Q: What does r²SCAN give for Np2P2U3 (C2/m, #12)?
A: The magnetic moment is 0.00 μB per atom.

Q: What does r²SCAN give for FeRh2Pt (P4/mmm)?
A: The magnetic moment is 1.06 μB per atom.